Calculated properties

Compound  System  Functional  Nearest-neighbor distance averaged over all atoms [angstrom]  Height difference Δz between the highest and lowest atoms [angstrom]  Cell parameter a [angstrom]  Average Cr-site bond length (4 nearest neighbors) [angstrom]
Cr2S2Se  ultrathin sheet  PBE  2.309  6.447  3.676  2.310